Simulation summary

When the CCHCCHCC/Ru(10$\bar{1}$5) adsorption system is calculated with rev-vdW-DF2, the net charge of the adsorbed species by Bader analysis is -1.50 e, the change in work function due to adsorption of one adsorbate per 1.35 nm² is -0.23 eV and the largest harmonic frequency of the adsorbed species is 2999 cm^-1. When WCl$_{6}$/α-cristobalite SiO$_{2}$(101), surface groups: 2.4 OSiMe3 nm⁻² + 2.4 OH nm⁻² (coverage 0.61 per nm², intact) is calculated with r²SCAN+rVV10 (remark: one of several forms of this termination), the net charge of the adsorbed species by Bader partitioning is -0.03 e and the change in vacuum level on adsorption is 0.15 eV. We ran rev-vdW-DF2 on MoHCp(CO)2 adsorbed on Mo(110) (remark: some starts fell apart, so it may be short-lived) and found that its net charge of the adsorbed species by Bader analysis is -2.16 e, its change in work function due to adsorption of one adsorbate per 1.75 nm² is -0.52 eV and its largest harmonic frequency of the adsorbed species is 3160 cm^-1.